a-InGaZnO₄ obtained at a quenching rate of 270 K ps⁻¹, In atom (neighbours O at 2.03, 2.04, 2.07 and 2.31 Å; nearest metal In at 3.18 Å; 2.18 Å from the defect) at an O vacancy (charge +1; the missing O was bonded to 1 In, 1 Ga and 2 Zn; nearest metals Ga at 1.9 Å, In at 2.2 Å, Zn at 2.4 Å, Zn at 2.6 Å and Ga at 3.4 Å)
functional: LAK on r²SCAN geometries
remark: not checked against measurements; a learned potential made the glass; the isotropic part lacks core polarization; this form is never the stable one in HSE06
isotropic ¹¹⁵In hyperfine coupling: 290 MHz
principal ¹¹⁵In hyperfine value (smallest in size): 270 MHz
principal ¹¹⁵In hyperfine value (middle in size): 272 MHz
principal ¹¹⁵In hyperfine value (largest in size): 327 MHz